{"compound": "amorphous Hf77Al23 oxynitride with 21% N", "method": "r2SCAN", "remark": "a learned potential made the glass", "static dielectric constant": 19.8}
{"compound": "a-La0.47Ta0.33Hf0.14Al0.06O1.9", "method": "r2SCAN", "remark": "a learned potential made the glass", "static dielectric constant": 20.8}